Calculated properties

Calculations on the etch step (*O)2SiF2 + H(g) → (*O)SiF2• + *OH (H• breaking the Si-O back bond, from the O side; once the site has reacted with 1 HF) on amorphous SiO2 with 4.1 OH per nm² (at a site with one Si that starts bonded to F at 1.57, F at 1.58, O at 1.60 and O at 1.61 Å, whose 1.61 Å bond breaks, 1.45 nm² cell) with r²SCAN+rVV10 (remark: one patch of a glass that a learned potential made; one site of one small amorphous model; the surface is metastable, as it has a lower form) yield a highest occupied level of the slab (before the step, relative to vacuum) of -8.03 eV, a lowest unoccupied level of the slab (before the step, relative to vacuum) of -1.70 eV and a change in the cell's outward dipole (at the transition state, from the surface before the step) of -0.18 e Å.
Calculations on the etch step (*N)2(*NH)SiH + HCl(g) → (*N)2(*NH)SiCl + H2(g) (HCl replacing H) on β-Si<sub>3</sub>N<sub>4</sub>(0001) surface with 6.0 NH<sub>2</sub> groups and 6.0 NH groups per nm² (1.50 nm² cell) with r²SCAN+rVV10 yield a highest occupied level of the slab (after the step, with any gaseous product gone, relative to vacuum) of -4.51 eV, a lowest unoccupied level of the slab (after the step, with any gaseous product gone, relative to vacuum) of -0.60 eV and a change in the cell's outward dipole (after the step, with any gaseous product gone, from the surface before the step) of -0.15 e Å.
Calculations on the etch step (*Si)SiF3 + Cl2(g) → *SiCl + SiClF3(g) (Cl2 breaking the last Si-Si back bond; once the site has reacted with 2 F2) on F-Si(100) surface (2×1, 1 F on each dimer atom) (1.18 nm² cell) with r²SCAN+rVV10 (remark: its k-points omit Γ, so the gap may be too wide) yield a highest occupied level of the slab (before the step, relative to vacuum) of -6.88 eV and a lowest unoccupied level of the slab (before the step, relative to vacuum) of -5.26 eV.